Relaxed structures from a DFT study of the reaction O-GaMe2* + tBuOH → O-GaMe(OtBu)* + CH4 (co-reactant's ligand exchange; following O-H* + GaMe3 → O-GaMe2* + CH4; the grafted Ga is bonded to one O and one OH of the surface) on α-cristobalite SiO2(101) with 4.9 single silanols per nm²

They can include metastable forms, forms that only their symmetry keeps from distorting, and reference structures, such as a clean host or a free molecule. Many lattices were held, and may come from another functional. Learned potentials proposed many of the starting structures, and made any amorphous part.

A slab (5 C, 1 Ga, 27 H, 65 O and 32 Si atoms), relaxed in r2SCAN+rVV10 with the first 40 atoms held:
130
Lattice="12.8567 0 0 -2.0524 12.6918 0 0 0 25" pbc="T T F"
H 7.08 2.814 6
H 3.353 5.987 6
H -0.375 9.16 6
H 8.755 12.333 6
H 1.73 0.184 6.474
H 10.859 3.357 6.474
H 7.132 6.53 6.474
H 3.405 9.703 6.474
O 5.86 1.102 7.332
O 2.133 4.275 7.332
O 11.262 7.448 7.332
O 7.535 10.621 7.332
Si 6.589 2.542 7.355
Si 2.862 5.715 7.355
Si -0.866 8.888 7.355
Si 8.264 12.061 7.355
Si 2.254 0.295 7.843
O 9.267 0.518 7.774
Si 11.383 3.467 7.843
O 5.539 3.691 7.774
Si 7.656 6.64 7.843
O 1.812 6.864 7.774
Si 3.929 9.813 7.843
O 10.941 10.037 7.774
O 0 2.816 7.898
O 9.129 5.989 7.898
O 5.402 9.162 7.898
O 1.675 12.335 7.898
Si 5.232 0.017 8.345
O 2.383 1.84 8.29
Si 1.505 3.19 8.345
O 11.512 5.013 8.29
Si 10.634 6.363 8.345
O 7.785 8.186 8.29
Si 6.907 9.536 8.345
O 4.058 11.358 8.29
O 7.806 2.577 8.414
O 4.078 5.75 8.414
O 0.351 8.923 8.414
O 9.481 12.096 8.414
Si 9.107 1.719 8.855
O 10.407 2.676 8.867
Si 5.379 4.894 8.855
O 6.682 5.849 8.865
Si 1.651 8.066 8.853
O 2.955 9.019 8.865
Si 10.78 11.237 8.854
O -0.775 12.194 8.865
O 5.227 0.664 9.824
O 1.521 3.834 9.821
O 10.648 6.999 9.827
O 6.947 10.185 9.818
O 10.576 10.653 10.346
O 8.925 1.146 10.361
O 5.192 4.344 10.363
O 1.455 7.489 10.35
O 0.05 2.177 11.236
O 9.185 5.337 11.248
O 5.459 8.513 11.197
Si 6.254 9.923 11.241
O 1.703 11.712 11.244
Si 4.536 0.436 11.266
Si 0.84 3.595 11.259
Si 9.97 6.756 11.265
O 3.56 1.668 11.618
O -0.181 4.81 11.573
O 8.947 7.964 11.591
O 5.222 11.128 11.554
Si 9.391 1.355 11.9
Si 5.639 4.559 11.906
Si 1.911 7.725 11.888
Si 11.06 10.862 11.881
O 3.387 7.116 12.147
O -0.333 10.242 12.121
O 10.862 0.768 12.181
O 7.108 3.95 12.178
O -1.685 12.432 12.242
O 9.464 2.916 12.296
O 5.764 6.127 12.295
O 2.039 9.287 12.255
O 5.738 0.447 12.366
Si 12.423 1.131 12.386
O 1.985 3.627 12.394
Si 8.659 4.312 12.398
O 11.123 6.782 12.401
Si 4.93 7.505 12.361
O 7.392 9.95 12.39
Si 1.205 10.675 12.411
Si -0.402 5.92 12.734
Si 8.723 9.089 12.738
Si 4.994 12.268 12.669
O 8.336 0.529 12.829
Si 3.309 2.774 12.79
O 4.577 3.79 12.845
O 0.861 6.927 12.83
O 9.989 10.087 12.826
O -0.159 1.805 13.843
O 5.167 8.269 13.796
O 1.454 11.345 13.829
O 8.91 5.005 13.855
O -0.744 5.181 14.147
H 6.07 8.195 14.144
H 4.945 10.531 14.114
O 4.638 11.456 14.086
H 0.761 1.763 14.155
O 2.96 2.103 14.206
H 9.826 4.972 14.17
O 8.362 8.365 14.155
H -0.345 4.316 14.303
H 8.729 7.486 14.307
H 3.619 1.498 14.67
H 5.899 2.854 14.839
H 7.155 1.608 14.96
Ga 2.726 11.514 15.124
O 4.694 0.608 15.459
C 6.465 2.231 15.536
H 2.985 9.077 15.693
H 7.06 2.887 16.177
C 3.022 9.994 16.286
C 5.52 1.369 16.368
H 4.003 2.901 16.545
H 4.936 12.496 16.693
H 3.988 10.054 16.789
H 2.238 9.946 17.045
C 4.584 2.243 17.195
C 6.314 0.439 17.276
H 3.891 1.62 17.766
H 5.153 2.862 17.894
H 3.595 12.496 17.866
H 6.928 1.021 17.969

A slab (5 C, 1 Ga, 27 H, 65 O and 32 Si atoms), relaxed in r2SCAN+rVV10 with the first 40 atoms held:
130
Lattice="12.8567 0 0 -2.0524 12.6918 0 0 0 25" pbc="T T F"
H 7.08 2.814 6
H 3.353 5.987 6
H -0.375 9.16 6
H 8.755 12.333 6
H 1.73 0.184 6.474
H 10.859 3.357 6.474
H 7.132 6.53 6.474
H 3.405 9.703 6.474
O 5.86 1.102 7.332
O 2.133 4.275 7.332
O 11.262 7.448 7.332
O 7.535 10.621 7.332
Si 6.589 2.542 7.355
Si 2.862 5.715 7.355
Si -0.866 8.888 7.355
Si 8.264 12.061 7.355
Si 2.254 0.295 7.843
O 9.267 0.518 7.774
Si 11.383 3.467 7.843
O 5.539 3.691 7.774
Si 7.656 6.64 7.843
O 1.812 6.864 7.774
Si 3.929 9.813 7.843
O 10.941 10.037 7.774
O 0 2.816 7.898
O 9.129 5.989 7.898
O 5.402 9.162 7.898
O 1.675 12.335 7.898
Si 5.232 0.017 8.345
O 2.383 1.84 8.29
Si 1.505 3.19 8.345
O 11.512 5.013 8.29
Si 10.634 6.363 8.345
O 7.785 8.186 8.29
Si 6.907 9.536 8.345
O 4.058 11.358 8.29
O 7.806 2.577 8.414
O 4.078 5.75 8.414
O 0.351 8.923 8.414
O 9.481 12.096 8.414
Si 9.107 1.719 8.855
O 10.407 2.676 8.867
Si 5.379 4.894 8.855
O 6.682 5.849 8.865
Si 1.651 8.066 8.853
O 2.955 9.019 8.865
Si 10.78 11.237 8.854
O -0.775 12.194 8.865
O 5.226 0.664 9.824
O 1.521 3.833 9.822
O 10.648 7 9.827
O 6.947 10.184 9.819
O 1.455 7.488 10.349
O 10.576 10.652 10.346
O 8.925 1.147 10.361
O 5.193 4.343 10.363
O 0.047 2.18 11.239
O 9.182 5.34 11.246
O 5.454 8.517 11.199
Si 6.253 9.925 11.241
O 1.699 11.715 11.245
Si 4.533 0.437 11.265
Si 0.838 3.596 11.26
Si 9.968 6.759 11.264
O 3.558 1.671 11.615
O -0.182 4.813 11.573
O 8.945 7.968 11.589
O 5.223 11.134 11.552
Si 9.39 1.359 11.901
Si 5.638 4.561 11.906
Si 1.91 7.726 11.887
Si 11.059 10.864 11.881
O 3.385 7.116 12.149
O -0.335 10.243 12.123
O 10.859 0.77 12.185
O 7.108 3.952 12.181
O -1.687 12.434 12.239
O 9.465 2.921 12.294
O 5.763 6.13 12.293
O 2.039 9.288 12.25
O 5.734 0.449 12.365
Si 12.42 1.132 12.387
O 1.983 3.628 12.396
Si 8.659 4.316 12.398
O 11.121 6.784 12.4
Si 4.928 7.507 12.362
O 7.389 9.952 12.392
Si 1.204 10.676 12.411
Si -0.405 5.924 12.734
Si 8.721 9.091 12.738
Si 4.993 12.273 12.667
O 8.331 0.538 12.831
Si 3.308 2.775 12.789
O 4.575 3.792 12.845
O 0.859 6.93 12.829
O 9.987 10.09 12.826
O -0.16 1.803 13.846
O 5.167 8.267 13.798
O 1.456 11.341 13.83
O 8.913 5.009 13.854
O -0.748 5.186 14.147
H 6.07 8.193 14.146
H 4.948 10.536 14.113
O 4.637 11.459 14.084
H 0.76 1.762 14.155
O 2.961 2.103 14.205
H 9.83 4.976 14.167
O 8.361 8.365 14.153
H -0.342 4.325 14.308
H 8.729 7.485 14.304
H 3.621 1.496 14.666
H 5.844 2.901 14.898
H 7.117 1.669 14.973
Ga 2.731 11.512 15.122
O 4.692 0.605 15.457
C 6.423 2.266 15.572
H 2.988 9.075 15.7
H 7.014 2.911 16.229
C 3.037 9.995 16.286
C 5.497 1.366 16.384
H 3.944 2.859 16.586
H 4.949 12.523 16.681
H 4.011 10.055 16.773
H 2.266 9.955 17.059
C 4.538 2.202 17.225
C 6.31 0.436 17.275
H 3.856 1.551 17.779
H 3.603 12.463 17.847
H 5.089 2.819 17.94
H 6.904 1.016 17.986

A slab (5 C, 1 Ga, 27 H, 65 O and 32 Si atoms), relaxed in r2SCAN+rVV10 with the first 40 atoms held:
130
Lattice="12.8567 0 0 -2.0524 12.6918 0 0 0 25" pbc="T T F"
H 7.08 2.814 6
H 3.353 5.987 6
H -0.375 9.16 6
H 8.755 12.333 6
H 1.73 0.184 6.474
H 10.859 3.357 6.474
H 7.132 6.53 6.474
H 3.405 9.703 6.474
O 5.86 1.102 7.332
O 2.133 4.275 7.332
O 11.262 7.448 7.332
O 7.535 10.621 7.332
Si 6.589 2.542 7.355
Si 2.862 5.715 7.355
Si -0.866 8.888 7.355
Si 8.264 12.061 7.355
Si 2.254 0.295 7.843
O 9.267 0.518 7.774
Si 11.383 3.467 7.843
O 5.539 3.691 7.774
Si 7.656 6.64 7.843
O 1.812 6.864 7.774
Si 3.929 9.813 7.843
O 10.941 10.037 7.774
O 0 2.816 7.898
O 9.129 5.989 7.898
O 5.402 9.162 7.898
O 1.675 12.335 7.898
Si 5.232 0.017 8.345
O 2.383 1.84 8.29
Si 1.505 3.19 8.345
O 11.512 5.013 8.29
Si 10.634 6.363 8.345
O 7.785 8.186 8.29
Si 6.907 9.536 8.345
O 4.058 11.358 8.29
O 7.806 2.577 8.414
O 4.078 5.75 8.414
O 0.351 8.923 8.414
O 9.481 12.096 8.414
Si 9.106 1.719 8.857
O 10.407 2.675 8.867
Si 5.379 4.895 8.855
O 6.682 5.85 8.864
Si 1.651 8.066 8.853
O 2.956 9.019 8.865
Si 10.781 11.237 8.855
O -0.776 12.195 8.865
O 5.22 0.665 9.822
O 1.518 3.833 9.822
O 10.646 7 9.827
O 6.956 10.184 9.817
O 10.586 10.651 10.348
O 8.92 1.15 10.365
O 5.195 4.351 10.366
O 1.452 7.495 10.351
O 0.026 2.192 11.239
O 5.446 8.529 11.193
Si 6.252 9.933 11.234
Si 4.527 0.447 11.264
Si 0.828 3.603 11.258
O 9.173 5.348 11.25
Si 9.962 6.766 11.263
O 1.685 11.729 11.257
O 5.228 11.15 11.527
O 3.559 1.688 11.609
O -0.185 4.827 11.566
O 8.941 7.978 11.584
Si 9.376 1.363 11.909
Si 5.63 4.574 11.912
Si 1.903 7.738 11.889
Si 11.056 10.873 11.887
O 10.846 0.777 12.197
O 7.097 3.966 12.196
O 3.378 7.129 12.151
O -0.339 10.261 12.154
O -1.699 12.445 12.234
O 9.449 2.926 12.298
O 5.756 6.145 12.295
O 2.032 9.301 12.252
O 5.733 0.453 12.357
Si 12.407 1.142 12.389
O 1.968 3.63 12.399
Si 8.651 4.325 12.404
O 11.113 6.792 12.401
Si 4.921 7.522 12.359
O 7.381 9.957 12.391
Si 1.204 10.69 12.43
Si -0.41 5.933 12.731
Si 8.715 9.098 12.736
Si 4.984 12.27 12.658
O 8.317 0.541 12.841
Si 3.301 2.786 12.785
O 4.56 3.811 12.845
O 0.851 6.942 12.83
O 9.978 10.1 12.826
O -0.166 1.811 13.847
O 5.158 8.296 13.791
O 1.478 11.349 13.848
O 8.91 5.019 13.859
H 4.896 10.477 14.043
O 4.616 11.412 14.048
O -0.752 5.189 14.142
H 6.06 8.224 14.14
O 8.354 8.368 14.149
H 0.755 1.767 14.154
O 2.958 2.101 14.199
H 9.827 4.985 14.172
H -0.345 4.329 14.301
H 8.717 7.486 14.296
H 3.661 1.537 14.646
H 6.155 2.939 14.988
Ga 2.765 11.578 15.12
O 4.857 0.7 15.326
H 7.538 0.93 15.581
H 4.661 3.293 15.872
H 3.091 9.198 15.86
C 5.657 2.853 15.958
C 5.573 1.389 16.375
C 3.007 10.145 16.4
C 6.981 0.819 16.515
H 6.231 3.425 16.692
H 4.906 12.449 16.783
H 3.901 10.283 17.01
H 2.14 10.084 17.061
H 7.527 1.346 17.302
H 3.777 1.619 17.551
C 4.795 1.239 17.678
H 4.737 0.187 17.974
H 5.275 1.792 18.49

A slab (5 C, 1 Ga, 27 H, 65 O and 32 Si atoms), relaxed in r2SCAN+rVV10 with the first 40 atoms held:
130
Lattice="12.8567 0 0 -2.0524 12.6918 0 0 0 25" pbc="T T F"
H 7.08 2.814 6
H 3.353 5.987 6
H -0.375 9.16 6
H 8.755 12.333 6
H 1.73 0.184 6.474
H 10.859 3.357 6.474
H 7.132 6.53 6.474
H 3.405 9.703 6.474
O 5.86 1.102 7.332
O 2.133 4.275 7.332
O 11.262 7.448 7.332
O 7.535 10.621 7.332
Si 6.589 2.542 7.355
Si 2.862 5.715 7.355
Si -0.866 8.888 7.355
Si 8.264 12.061 7.355
Si 2.254 0.294 7.843
O 9.266 0.518 7.774
Si 11.383 3.467 7.843
O 5.539 3.691 7.774
Si 7.656 6.64 7.843
O 1.812 6.864 7.774
Si 3.929 9.813 7.843
O 10.942 10.037 7.774
O 0 2.816 7.898
O 9.129 5.989 7.898
O 5.402 9.162 7.898
O 1.675 12.335 7.898
Si 5.232 0.017 8.345
O 2.383 1.84 8.29
Si 1.505 3.19 8.345
O 11.512 5.013 8.29
Si 10.634 6.363 8.345
O 7.785 8.186 8.29
Si 6.907 9.536 8.345
O 4.058 11.358 8.29
O 7.806 2.577 8.414
O 4.078 5.75 8.414
O 0.351 8.923 8.414
O 9.48 12.096 8.414
Si 9.107 1.718 8.855
O 10.407 2.676 8.867
Si 5.379 4.894 8.855
O 6.681 5.85 8.865
Si 1.651 8.066 8.853
O 2.956 9.02 8.866
Si 10.78 11.237 8.853
O -0.776 12.194 8.866
O 5.229 0.668 9.822
O 1.52 3.835 9.822
O 10.646 6.999 9.828
O 6.946 10.187 9.818
O 10.575 10.647 10.342
O 8.93 1.14 10.36
O 5.193 4.341 10.363
O 1.459 7.491 10.351
O 0.039 2.196 11.248
O 5.459 8.52 11.202
Si 6.254 9.93 11.242
O 1.7 11.721 11.239
Si 4.534 0.443 11.263
Si 0.839 3.607 11.262
O 9.179 5.35 11.261
Si 9.968 6.767 11.268
O 3.559 1.676 11.614
O -0.172 4.831 11.574
O 8.951 7.981 11.593
O 5.222 11.136 11.554
Si 9.395 1.357 11.899
Si 5.641 4.559 11.905
Si 1.917 7.735 11.886
Si 11.064 10.868 11.873
O -0.331 10.243 12.115
O 10.863 0.767 12.191
O 7.109 3.949 12.181
O 3.39 7.122 12.15
O 2.048 9.299 12.245
O -1.676 12.441 12.216
O 9.47 2.921 12.28
O 5.766 6.128 12.289
O 5.735 0.453 12.365
Si 12.425 1.133 12.389
O 1.987 3.636 12.396
Si 8.661 4.312 12.402
O 11.123 6.795 12.403
Si 4.934 7.507 12.363
O 7.392 9.962 12.391
Si 1.206 10.681 12.405
Si -0.399 5.94 12.736
Si 8.726 9.107 12.738
Si 4.994 12.278 12.668
O 8.334 0.541 12.83
Si 3.309 2.779 12.788
O 4.578 3.794 12.846
O 0.863 6.948 12.833
O 9.993 10.105 12.827
O 5.175 8.261 13.801
O 1.451 11.35 13.824
O -0.148 1.782 13.854
O 8.913 4.984 13.867
H 6.078 8.187 14.147
H 4.958 10.552 14.129
O 4.637 11.47 14.089
H 0.776 1.749 14.153
O 2.959 2.105 14.203
H 9.831 4.952 14.178
O -0.742 5.205 14.151
O 8.362 8.391 14.158
H -0.299 4.37 14.339
H 8.778 7.543 14.349
H 3.615 1.497 14.668
H 5.857 2.876 14.884
H 7.122 1.638 14.987
Ga 2.721 11.512 15.12
O 4.677 0.603 15.466
C 6.426 2.247 15.572
H 3.054 9.077 15.648
H 7.016 2.897 16.225
C 3.029 9.98 16.263
C 5.488 1.363 16.389
H 3.948 2.872 16.575
H 4.925 12.508 16.703
H 3.97 10.065 16.808
H 2.216 9.882 16.985
C 4.537 2.216 17.221
C 6.288 0.433 17.29
H 3.849 1.577 17.782
H 5.092 2.835 17.93
H 3.572 12.469 17.863
H 6.886 1.012 17.998

A slab (5 C, 1 Ga, 27 H, 65 O and 32 Si atoms), relaxed in r2SCAN+rVV10 with the first 40 atoms held:
130
Lattice="12.8567 0 0 -2.0524 12.6918 0 0 0 25" pbc="T T F"
H 7.08 2.814 6
H 3.353 5.987 6
H -0.375 9.16 6
H 8.755 12.333 6
H 1.73 0.184 6.474
H 10.859 3.357 6.474
H 7.132 6.53 6.474
H 3.405 9.703 6.474
O 5.86 1.102 7.332
O 2.133 4.275 7.332
O 11.262 7.448 7.332
O 7.535 10.621 7.332
Si 6.589 2.542 7.355
Si 2.862 5.715 7.355
Si -0.866 8.888 7.355
Si 8.264 12.061 7.355
Si 2.254 0.294 7.843
O 9.266 0.518 7.774
Si 11.383 3.467 7.843
O 5.539 3.691 7.774
Si 7.656 6.64 7.843
O 1.812 6.864 7.774
Si 3.929 9.813 7.843
O 10.942 10.037 7.774
O 0 2.816 7.898
O 9.129 5.989 7.898
O 5.402 9.162 7.898
O 1.675 12.335 7.898
Si 5.232 0.017 8.345
O 2.383 1.84 8.29
Si 1.505 3.19 8.345
O 11.512 5.013 8.29
Si 10.634 6.363 8.345
O 7.785 8.186 8.29
Si 6.907 9.536 8.345
O 4.058 11.358 8.29
O 7.806 2.577 8.414
O 4.078 5.75 8.414
O 0.351 8.923 8.414
O 9.48 12.096 8.414
Si 10.775 11.238 8.848
Si 9.109 1.72 8.852
O 10.41 2.678 8.864
Si 5.379 4.892 8.85
O 6.68 5.85 8.865
Si 1.649 8.064 8.854
O 2.954 9.019 8.868
O -0.773 12.188 8.869
O 5.249 0.651 9.827
O 1.55 3.827 9.828
O 10.682 7.015 9.817
O 6.896 10.163 9.838
O 5.201 4.3 10.343
O 1.445 7.478 10.346
O 10.52 10.668 10.336
O 8.948 1.152 10.357
O 0.151 2.108 11.229
O 9.22 5.334 11.194
Si 4.62 0.402 11.29
Si 0.896 3.547 11.269
Si 10.009 6.747 11.25
O 5.486 8.542 11.346
Si 6.288 9.949 11.32
O 1.813 11.662 11.294
O 3.585 1.601 11.628
O -0.151 4.728 11.612
O 8.989 7.944 11.597
O 5.31 11.17 11.712
Si 11.084 10.82 11.843
Si 9.45 1.378 11.882
Si 5.699 4.524 11.868
Si 1.943 7.662 11.877
O -0.302 10.174 11.925
O 10.917 0.749 12.132
O 7.172 3.908 12.115
O 3.412 7.028 12.076
O 9.582 2.948 12.248
O 5.812 6.089 12.232
Si 8.714 4.305 12.345
O 2.058 9.217 12.285
O -1.629 12.375 12.275
O 5.804 0.485 12.384
Si 12.473 1.078 12.368
O 2.042 3.574 12.413
O 11.167 6.74 12.382
Si 4.937 7.441 12.406
O 7.494 9.951 12.401
Si 1.205 10.589 12.352
Si -0.374 5.87 12.74
Si 3.387 2.741 12.763
O 4.658 3.739 12.829
O 0.9 6.86 12.831
Si 8.791 9.058 12.759
O 10.083 10.033 12.844
Si 5.071 12.334 12.816
O 8.401 0.638 12.852
O -0.138 1.765 13.834
O 8.928 5.017 13.802
O 1.258 11.222 13.814
O 5.026 7.996 13.924
H 0.79 1.797 14.112
H 9.839 4.996 14.132
O 3.086 2.072 14.217
O -0.729 5.155 14.166
H 8.664 7.373 14.216
H 5.88 8.318 14.236
O 8.494 8.324 14.18
H -0.396 4.258 14.289
O 4.818 11.726 14.291
H 3.778 1.489 14.599
H 4.033 12.111 14.73
Ga 1.28 11.67 15.517
O 4.656 0.22 15.554
H 5.676 2.632 15.597
H 6.981 1.433 15.704
C 6.168 1.91 16.256
H -0.332 10.035 16.504
C 5.172 0.87 16.753
C 0.047 11.004 16.832
H 3.509 2.251 16.862
H -0.791 11.702 16.903
H 4.601 12.012 17.044
H 6.598 2.457 17.098
C 4.023 1.532 17.503
C 3.81 12.511 17.611
H 3.299 0.787 17.85
H 0.514 10.912 17.812
H 3.093 11.756 17.952
H 4.398 2.062 18.382
H 6.31 0.275 18.498
